DFT results

With r²SCAN, we obtain for Al1 La1 Pd1 Si2 [I-4m2] an optical dielectric constant (real part, 633 nm) of 3.6 and an imaginary relative permittivity (2nk) at 633 nm of 17.
Calculations on Ga1 Ir1 Mg1 Rh1 [F-43m] with r²SCAN yield an optical dielectric constant (real part, 633 nm) of -1.3 and an imaginary relative permittivity (2nk) at 633 nm of 16.
With r²SCAN, we obtain for Ir1 Sn2 Y2 [C2/m] an optical dielectric constant (real part, 633 nm) of 4.7 and an imaginary relative permittivity (2nk) at 633 nm of 16.
Calculations on Ru3 Y2 Zn1 [R-3m] with r²SCAN yield an optical dielectric constant (real part, 633 nm) of -7.6 and an imaginary relative permittivity (2nk) at 633 nm of 24.
Calculations on B1 Co1 Ir2 Sc1 [P4/mmm] with r²SCAN yield an optical dielectric constant (real part, 633 nm) of 15 and an imaginary relative permittivity (2nk) at 633 nm of 16.
Calculations on Pt1 Rh3 Zn4 [P4/mmm] with r²SCAN yield an optical dielectric constant (real part, 633 nm) of -2.3 and an imaginary relative permittivity (2nk) at 633 nm of 16.
Calculations on Bi2 Pd6 Sn1 [I4mm] with r²SCAN yield an optical dielectric constant (real part, 633 nm) of -11 and an imaginary relative permittivity (2nk) at 633 nm of 22.
Calculations on Ga1 P2 Pd7 [I4/mmm] with r²SCAN yield an optical dielectric constant (real part, 633 nm) of -8.4 and an imaginary relative permittivity (2nk) at 633 nm of 23.